DFT results

- (Ga, H) co-doped rutile TiO2 (2 Ti-site Ga and 2 interstitial H in 8 f.u.), lowest-energy arrangement identified, zero stress, space group P1, ideal rutile cell setting with a ≤ b: r2SCAN+rVV10 (remark: not checked against measurements) lattice constant a 4.513 Å, lattice constant b 4.714 Å, lattice constant c 2.951 Å, volume per formula unit 31.38 Å³, largest deviation of a cell angle from 90° 1.7 degrees
- non-polar orthorhombic (Pbcn) Hf0.5Zr0.5O2 with Ge on 3.12% of the cation sites and uncompensated vacancies on 1.56% of the O sites, stress-free, one quasi-random Zr16Hf15GeO63 cell: HSE06 on r2SCAN+rVV10 geometries (remark: not checked against measurements) highest filled level relative to the polar Pca21 phase's (aligned at the anions) 0.13 eV, lowest empty level relative to the polar Pca21 phase's (aligned at the anions) 0.00 eV
- loss of one H atom from adsorbed CHCHCHCH(C)O to the Mo(111) surface, leaving CHCCHCH(C)O* and H*: RPBE//rev-vdW-DF2 (remark: not checked against measurements) reaction energy (each species adsorbed separately) 0.10 eV
- AlN (space group No. 186), ordered alloy with Mn substituting for 1 of 8 Al atoms, WZ structure, P3m1 Al7MnN8 cell, charge state q = 0, tension ∥ [0001], other σij = 0: DFT (r2SCAN) distance between the Al-N neighbours that the load stretches most (at 12.5% tensile strain) 2.105 Å, distance between the Al-N neighbours that the load stretches most (at 15% tensile strain) 2.196 Å, distance between the Al-N neighbours that the load stretches most (at 16.2% tensile strain) 2.285 Å, distance between the Al-N neighbours that the load stretches most (at 16.7% tensile strain) 2.350 Å, distance between the Al-N neighbours that the load stretches most (at 17.5% tensile strain) 2.458 Å
- bare (001) surface of the monoclinic polymorph of HfO2, ordered monolayer of the phosphonic acid C4H11O3P (R-PO(OH)2 → RPO3H* + H*, R = butyl, H* on a surface anion): BEEF-vdW on rev-vdW-DF2 geometries (remark: this kind of calculation missed its lab check; at one density or more, includes a rearrangement of the surface; at one density or more, protons moved, so the layer isn't quite the equation's product) packing density with the lowest energy per molecule (out of 2.53 and 3.79) 2.53 molecules/nm²
- gas-phase reaction BiCl2(NHMe) → BiCl2 + NHMe: PBE0-D3(BJ) (remark: not checked against measurements) bond dissociation enthalpy at 298 K 201.5 kJ/mol, reaction entropy at 298 K and 1 bar 168 J/(mol K)
- surface decomposition of WO2F2* to WOF2* + O* on the Si termination of tetragonal-phase WSi2(112): RPBE//rev-vdW-DF2 activation barrier from the adsorbed reactant 1.38 eV, energy of the transition state relative to the gas-phase reactant -0.42 eV
- wurtzite GaN (space group P63mc), B on Ga's site next to a vacancy of Ga, net spin 1 μB at charge -2 and 0 μB at charge -3: DD-r2SCAN mass-weighted displacement ΔQ between the charge states (-2/-3) 1.56 amu^½ Å, largest displacement of an atom between the charge states (-2/-3) 0.12 Å
- HCl precursor or reactant on a fluorinated α-Al2O3(0001) surface with 15.3 bridging fluorine atoms per nm², associative (non-dissociative) adsorption at 0.73 nm⁻²: RPA@PBEsol//r2SCAN+rVV10 (remark: not checked against measurements) adsorption energy (negative if bound) -0.09 eV
- amorphous In-Zn oxide (In:Zn = 1:3), O atom (bonded to 2 In and 2 Zn; 3.56 Å from the defect) at interstitial H (charge -1; as a hydroxyl; nearest metals Zn at 2.2 Å, Zn at 2.3 Å, Zn at 2.4 Å, Zn at 2.6 Å and In at 2.8 Å): DFT (r2SCAN) (remark: such values missed their lab check; a learned potential made the glass; it may ionize in a larger cell; metals trap two of the electrons, and in HSE06 such forms are almost never as stable as charge +1) quadrupole coupling C_Q of ¹⁷O 2.39 MHz, field-gradient asymmetry η 0.34
- w-CoO(0001) with a bridging OH density of 5.7 × 10¹⁴ cm⁻² (Co native oxide model), reaction MoCl5 → MoCl4* + Cl* at a full inhibitor layer of acetylacetone (enol) (bound by Hacac + OH* → C5H7O2* + H2O; 2.8 per nm²), less one molecule per cell,, simulation cell cross-section 1.40 nm²: rev-vdW-DF2//r2SCAN+rVV10 (remark: not checked against measurements; its electronic state is in doubt; this method nearly closes the oxide's gap) activation barrier (from the adsorbed state) 0.92 eV
- tetragonal (P42/nmc) HfO2 with Ba on 3.12% of the cation sites and compensating vacancies on 1.56% of the O sites, clamped to the polar phase's (111) plane at -3% biaxial strain, in its own lowest orientation, one quasi-random Hf31BaO63 cell: DFT (PBEsol) (remark: not checked against measurements; the tetragonal cell is distorted, and is tetragonal only on average) mean optical permittivity 5.11